transition-state theory on r2SCAN+rVV10 with PBEsol's prefactor run on lone palladium adatom at a close-packed Pd(100) step (remark: this method missed its lab check on barriers; the slab's magnetism may be an artefact; the prefactor is assumed, and may be tenfold off) finished: exchange rate per path for step descent at 25 °C = 0.0043 s⁻¹, exchange rate per path for step descent at 100 °C = 4.1 s⁻¹, exchange rate per path for step descent at 250 °C = 10000 s⁻¹, exchange rate per path for step descent at 400 °C = 770000 s⁻¹
transition-state theory on RPBE with r2SCAN+rVV10's prefactor run on single Ni adatom at a densely packed step edge of Au(100) (remark: the same calculation in r2SCAN+rVV10 missed its lab check on barriers; the prefactor is assumed, and may be tenfold off; only a scale, as the barrier is under 3 kT) finished: exchange rate per path for step descent at 250 °C = 3e+11 s⁻¹, exchange rate per path for step descent at 400 °C = 5.5e+11 s⁻¹
transition-state theory on r2SCAN+rVV10 with PBEsol's prefactor run on single Nb adatom at a densely packed step edge of Rh(100) (remark: this method missed its lab check on barriers; the program warned about an electronic state; the slab's magnetism may be an artefact; the prefactor is assumed, and may be tenfold off) finished: exchange rate per path for step descent at 25 °C = 7.1 s⁻¹, exchange rate per path for step descent at 100 °C = 1500 s⁻¹, exchange rate per path for step descent at 250 °C = 650000 s⁻¹, exchange rate per path for step descent at 400 °C = 1.9e+07 s⁻¹
transition-state theory on r2SCAN+rVV10 run on single Al adatom at an A-type step on Al(111) with 50% Cu in the edge row, at every other site (remark: this method missed its lab check on barriers; the added element's arrangement is assumed; the prefactor is assumed, and may be tenfold off; only a scale, as the barrier is under 3 kT) finished: exchange rate per path for step descent at 25 °C = 3.2e+12 s⁻¹, exchange rate per path for step descent at 100 °C = 3.2e+12 s⁻¹, exchange rate per path for step descent at 250 °C = 3.2e+12 s⁻¹, exchange rate per path for step descent at 400 °C = 3.2e+12 s⁻¹
transition-state theory on PBEsol with r2SCAN+rVV10's prefactor run on a single Sb adatom at an A step (with a square microfacet) of Cu(111) (remark: the same calculation in r2SCAN+rVV10 missed its lab check on barriers; the prefactor is assumed, and may be tenfold off) finished: exchange rate per path for step descent at 25 °C = 5.5e+09 s⁻¹, exchange rate per path for step descent at 100 °C = 1.7e+10 s⁻¹, exchange rate per path for step descent at 250 °C = 6.4e+10 s⁻¹
transition-state theory on PBEsol run on a single Zr adatom at an A step (with a square microfacet) of Pt(111) (remark: the same calculation in r2SCAN+rVV10 missed its lab check on barriers; the adatom is metastable, as it's lower once it enters or rearranges the surface; the prefactor is assumed, and may be tenfold off; only a scale, as the barrier is under 3 kT) finished: exchange rate per path for step descent at 250 °C = 2.1e+11 s⁻¹, exchange rate per path for step descent at 400 °C = 3.7e+11 s⁻¹
transition-state theory on RPBE with PBEsol's prefactor run on lone Ni adatom at a square-microfaceted A step on Hf(0001) (remark: the same calculation in r2SCAN+rVV10 missed its lab check on barriers; the slab's magnetism may be an artefact; the prefactor is assumed, and may be tenfold off) finished: exchange rate per path for step descent at 25 °C = 0.0051 s⁻¹, exchange rate per path for step descent at 100 °C = 4.8 s⁻¹, exchange rate per path for step descent at 250 °C = 12000 s⁻¹, exchange rate per path for step descent at 400 °C = 880000 s⁻¹
transition-state theory on PBEsol run on single Ru adatom at a square-microfaceted A step of Ru(0001) whose edge has Sn in every third site (remark: the same calculation in r2SCAN+rVV10 missed its lab check on barriers; the adatom is metastable, as it's lower once it enters or rearranges the surface; functionals disagree on its spin; the added element's arrangement is assumed; the prefactor is assumed, and may be tenfold off) finished: exchange rate per path for step descent at 25 °C = 38000 s⁻¹, exchange rate per path for step descent at 100 °C = 1.5e+06 s⁻¹, exchange rate per path for step descent at 250 °C = 9.8e+07 s⁻¹, exchange rate per path for step descent at 400 °C = 1e+09 s⁻¹
transition-state theory on RPBE run on lone Zr adatom at a square-microfaceted A step on Ni(111) (remark: the same calculation in r2SCAN+rVV10 missed its lab check on barriers; the prefactor is assumed, and may be tenfold off; only a scale, as the barrier is under 3 kT) finished: exchange rate per path for step descent at 400 °C = 1.9e+11 s⁻¹